Computed values

formula & case & functional & remark & F-Cl bond distance [Å] & height relative to the topmost heavy atom of the surface before adsorption [Å] \\
\hline
amorphous HfO2 with 6.7 OH groups/nm² & F atom (bonded to Cl; one of 2 alike) of intact adsorbed ClF3, adsorption density 0.84 nm⁻² & r²SCAN+rVV10 & one small patch, and a learned potential made the glass; at best metastable, as a reacted form is lower & 1.75 & 1.0 \\